added Ge atom in a-Ta₃N₅, mean of per-cell minimum-energy sites by r2SCAN (remark: not checked against measurements; a learned potential made the glass; charge or spin leaves the guest in some cells; a charge between them is left out, as it didn't stay on the guest) => (2+/4+) level relative to the valence band maximum 1.23 eV
gallium monoarsenide (GaAs), As-site vacancy complexed with S substituting for As, total magnetic moment 0 μB for q = 0 and 1 μB for q = -1 by HISS (remark: the same atoms are lower as another defect; it has rearranged away from the named sites; this method missed its lab check) => (−/0) level relative to the valence band maximum 0.90 eV, (−/0) level's depth below the conduction band minimum 0.81 eV
Zn₄SeS₃ in P-43m, Nb substituting for Zn, chemically ordered alloy by DD-RSH-CAM (remark: less sure for a partly filled d or f shell; a charge may not be stable) => (−/0) level relative to the valence band maximum 3.61 eV, (−/0) level's depth below the conduction band minimum 0.09 eV
single Ta atom adsorbed on a suspended 2H-WS₂ monolayer by rev-vdW-DF2 (remark: the same atoms are lower as another defect; such values missed their lab check) => (0/+) level relative to the valence band maximum 0.83 eV, (0/+) level's depth below the conduction band minimum 1.04 eV, vacuum-aligned ε(+1/0) -5.10 eV, (−/0) level relative to the valence band maximum 1.76 eV, (−/0) level's depth below the conduction band minimum 0.10 eV, vacuum-aligned ε(0/-1) -4.17 eV
orthorhombic lead(II) zirconate, interstitial N atom by HSE06 (remark: a lower state may be missing; an unsure finite-size correction; the host's gap is unsure; this method missed its lab check) => (3+/5+) level relative to the valence band maximum 0.58 eV, (3+/5+) level's depth below the conduction band minimum 3.34 eV
InGaZnO4 in P2/m, Ga on Zn's site next to W on In's site, with its cations ordered, on the In site with 6 O neighbours at a mean 2.19 Å, net spin 1 μB at charge +3 and 2 μB at charge +2 by DD-r2SCAN (remark: the pair isn't bound at some charges) => (2+/3+) level relative to the valence band maximum 2.80 eV, (2+/3+) level's depth below the conduction band minimum 1.29 eV
monoclinic diarsenic triselenide in P2₁/c, interstitial O atom by r2SCAN+rVV10 with HSE06 band edges (remark: a lower state may be missing; the guest may have taken a host atom's site) => (0/2+) level relative to the valence band maximum 0.40 eV, (0/2+) level's depth below the conduction band minimum 1.60 eV
zinc-blende GaP in F-43m, Bi on Ga's site by r2SCAN with HSE06 band edges (remark: spin-orbit coupling matters here, and is left out) => (+/2+) level relative to the valence band maximum 0.38 eV, (+/2+) level's depth below the conduction band minimum 1.88 eV, (0/+) level relative to the valence band maximum 1.02 eV, (0/+) level's depth below the conduction band minimum 1.24 eV
Si_Ge in free-standing puckered monolayer GeS by dielectric-dependent range-separated hybrid r2SCAN (remark: one charge is never the lowest in HSE06 (negative U); a charge is only barely stable; such values missed their lab check) => (−/0) level relative to the valence band maximum 3.01 eV, (−/0) level's depth below the conduction band minimum 0.45 eV, vacuum-aligned ε(0/-1) -3.13 eV
GaAlSb2 in P-4m2, Sn on Ga's site, an ordered alloy by HSE06 + a hydrogenic model with r2SCAN's band mass (remark: spin-orbit coupling matters here, and is left out; not converged with the cell's size; this method missed its lab check) => (0/+) level relative to the valence band maximum 1.08 eV, (0/+) level's depth below the conduction band minimum 0.01 eV
adsorbed Ti atom on an isolated WSe₂ monolayer (2H polytype) with both in-plane lattice constants expanded by 2% by r2SCAN+rVV10 with spin–orbit coupling (remark: such values missed their lab check) => (+/2+) level relative to the valence band maximum -0.41 eV, (+/2+) level's depth below the conduction band minimum 1.58 eV, vacuum-aligned ε(+2/+1) -5.58 eV, (0/+) level relative to the valence band maximum -0.23 eV, (0/+) level's depth below the conduction band minimum 1.40 eV, vacuum-aligned ε(+1/0) -5.40 eV
corundum (aluminum(III) oxide), Mn substituting for Al, total magnetic moment 4 μB for q = 0 and 5 μB for q = -1 by HSE06 => (−/0) level relative to the valence band maximum 3.86 eV, (−/0) level's depth below the conduction band minimum 4.25 eV
cubic yttrium sesquioxide, N substituting for O complexed with Hf substituting for Y, global-minimum configuration found for each charge state by HSE06 (remark: its two charges lie on unlike sites or axes; not checked against measurements) => (0/+) level relative to the valence band maximum 2.05 eV, pressure derivative of the (+1/0) level position above the valence-band maximum -4 meV/GPa, pressure derivative of the (+1/0) level depth below the conduction-band minimum 33 meV/GPa
substitutional Ni on the Pt site adjacent to a Se vacancy in freestanding single-layer 1T-PtSe₂ by r2SCAN+rVV10 (remark: such values missed their lab check) => (2−/−) level relative to the valence band maximum 2.23 eV, (2−/−) level's depth below the conduction band minimum -0.66 eV, vacuum-aligned ε(-1/-2) -3.72 eV
wurtzite GaN in P63mc, Cd on Ga's site next to interstitial Li, in its lowest form at each charge by DD-r2SCAN (remark: not checked against measurements) => (0/+) level relative to the valence band maximum 0.31 eV, pressure derivative of the (+1/0) level position above the valence-band maximum -3 meV/GPa, pressure derivative of the (+1/0) level depth below the conduction-band minimum 40 meV/GPa
α-calcium difluoride, Ga substituting for Ca by r2SCAN with HSE06 band edges (remark: a charge may not be stable; an unsure finite-size correction; the host's gap may be too narrow; this method missed its lab check) => (3−/−) level relative to the valence band maximum 9.25 eV, (3−/−) level's depth below the conduction band minimum 0.20 eV, (4−/3−) level relative to the valence band maximum 9.33 eV, (4−/3−) level's depth below the conduction band minimum 0.11 eV
quartz-type germanium(IV) oxide, Ge-site vacancy, total magnetic moment 1 μB for q = -3 and 0 μB for q = -4 by HSE06 (remark: one charge is never the lowest (negative U); an unsure charge correction) => (4−/3−) level relative to the valence band maximum 4.22 eV, (4−/3−) level's depth below the conduction band minimum 1.36 eV
Ni interstitial within a freestanding 1T-SnS₂ monolayer by r2SCAN+rVV10 (remark: the same atoms are lower as another defect; a charge between them is left out, and may be lower; such values missed their lab check) => (0/2+) level relative to the valence band maximum 0.38 eV
Dy2O3 in Ia-3, B on O's site by r2SCAN with HSE06 band edges (remark: an unsure finite-size correction; a charge may not be stable; the host's gap may be too narrow; 4f levels left out) => (3+/4+) level relative to the valence band maximum 2.61 eV, (3+/4+) level's depth below the conduction band minimum 2.84 eV
Al₃GaP₄ in P-43m, interstitial K atom, chemically ordered alloy by DD-RSH-CAM + a hydrogenic model with r2SCAN's band mass (remark: a lower state may be missing; this method missed its lab check) => (0/+) level relative to the valence band maximum 2.31 eV, (0/+) level's depth below the conduction band minimum 0.15 eV
monoclinic hafnium(IV) oxide, Ta substituting for Hf complexed with In substituting for Hf, global-minimum configuration found for each charge state by HSE06 (remark: not checked against measurements) => (0/+) level relative to the valence band maximum 0.36 eV, pressure derivative of the (+1/0) level position above the valence-band maximum -6 meV/GPa, pressure derivative of the (+1/0) level depth below the conduction-band minimum 7 meV/GPa
hafnium zirconate (HfZrO₄) in Pc, Ti substituting for Hf complexed with La substituting for Hf, atomically ordered alloy, global-minimum geometry for each charge state q by DD-r2SCAN (remark: the pair may not be bound; its two charges lie on unlike sites or axes; not checked against measurements) => (3−/2−) level relative to the valence band maximum 5.60 eV, pressure derivative of the (-2/-3) level position above the valence-band maximum 31 meV/GPa, pressure derivative of the (-2/-3) level depth below the conduction-band minimum -17 meV/GPa
B-Nb2O5 in C2/c, Na on Nb's site by DD-RSH-CAM => (−/0) level relative to the valence band maximum 2.12 eV, (−/0) level's depth below the conduction band minimum 2.70 eV, (4−/−) level relative to the valence band maximum 2.47 eV, (4−/−) level's depth below the conduction band minimum 2.35 eV
cubic boron monoarsenide in F-43m, Ti substituting for B, global-minimum configuration found for each charge state by HSE06 (remark: not checked against measurements) => (−/0) level relative to the valence band maximum 1.35 eV, pressure derivative of the (0/-1) level position above the valence-band maximum -1 meV/GPa, pressure derivative of the (0/-1) level depth below the conduction-band minimum -6 meV/GPa